DFT results

zircon-type ZrSiO4, defect pair of Y on the Zr site and Al on the Si site (YZr–AlSi), charge -1, spin 1/2, about Cs symmetry, nucleus: Si with 4 O at 1.61 to 1.63 Å, 4.02 Å from the atom with the most spin
functional: DD-PBE0 on HSE06 geometries
spin-up minus spin-down electron count in the atom's Voronoi cell: 0.000 electrons

single Bi adatom at a close-packed step of fcc Co(100)
functional: r2SCAN+rVV10
remark: this method missed its lab check on metal adatoms
step-foot adsorption energy, E_ads = E(slab+atom) − E(slab) − E(atom): -4.199 eV

TaN (tantalum mononitride) (#187), Mn diffusion via vacancies, on N's site, paired with a vacancy of N, rich limits set by the pure elements or spontaneous vacancies, ignoring other compounds
functional: optB86b-vdW on r2SCAN geometries
remark: the same calculation in r2SCAN missed its lab check; diffusion in real samples may be far faster
activation energy for diffusion including vacancy formation in the tantalum-rich limit: 5.29 eV
activation energy for diffusion including vacancy formation in the nitrogen-rich limit: 7.96 eV

3C-SiC (F-43m), S on C's site, charge +1, 1 unpaired electron, no free-carrier scattering, 1e20 defects/cm³
functional: HSE06 (partly with r2SCAN force constants) + T-matrix and Boltzmann transport
remark: the same calculation in r2SCAN missed its lab check on dopants that give free carriers; the defect's scattering is probably a little low; leaves out scattering by the defect's spin or reorientation; may not be converged in the phonon mesh
reduction in lattice thermal conductivity at 300 K: 42 %
defect-induced thermal resistivity at 300 K: 1.3 m K/kW

Si4O5N2 on a Si(001) substrate, Si dangling bond (backed by three Si, a model of the Pb1 centre) near the interface, 1.0 Å into the Si from interface 2, total charge 0, reaction: Si-F → bare Si + F in a nearby bond
functional: r2SCAN
remark: one path at one site in one model; the bonds that change differ from those named; may include a change elsewhere in the stack; the end is hardly a minimum; the products have a lower arrangement; not checked against measurements
energy of the transition state relative to the final state: 0.03 eV
reaction energy (negative = exothermic): 2.38 eV

IrSi (iridium monosilicide) (#62), vanadium diffusion via vacancies, on Ir's site, paired with a vacancy of Ir, axes b < a < c
functional: r2SCAN
Q_Bader(V), lowest-energy state: 1.14 e
magnetic moment of V in the lowest-energy state: 1.33 Bohr magnetons
defect relaxation volume in the ground state: -4.4 Å³
shortest V-Si distance in the lowest-energy state: 2.45 Å
shortest V-Ir distance in the lowest-energy state: 2.71 Å

diffusion of the interstitial B along the (211) twin boundary in C11b MoSi2
functional: PBEsol
remark: not checked against measurements; some host atoms leave their sites in the lowest form
migration barrier along [1-20]: 0.99 eV
migration barrier along [21-5]: 0.99 eV
lowest activation energy for migration along the boundary minus that in the bulk: -0.95 eV
migration barrier in the easiest direction minus the bulk's, plus the segregation energy: -2.00 eV

monoclinic HfO2(010) between TiN(001) electrodes, added C atom (bonded to 1 Ti at 1.95 Å and 3 Hf at 2.07 to 2.19 Å; 2.1 Å into the monoclinic HfO2(010) from the electrode's outer plane) at interstitial C (2.1 Å into the monoclinic HfO2(010) from the electrode's outer plane) in a stack
functional: r2SCAN ΔSCF
remark: atoms' shifts narrowly missed their lab check; one small model of the interface; the stack has a lower, rebuilt form; includes a wider rearrangement of the stack; atoms move off their sites; the oxide's binding energies are probably too high
Fermi-level-referenced C 1s binding energy (calibrated with one measured line): 281.04 eV